First-principles data

Q: What does DFT-r2SCAN give for orthorhombic lanthanum iron platinum silicide La$_{2}$FePtSi$_{4}$ (space group Amm2, no. 38)?
A: The formation energy is -0.81 eV per atom.